DFT results

According to TASK, Ti on the In site in InS (Pnnm) (dopant: Ti, 25%) has a net spin magnetisation per cell of 1 μ_B and a largest on-site spin moment of 0.841 μ_B.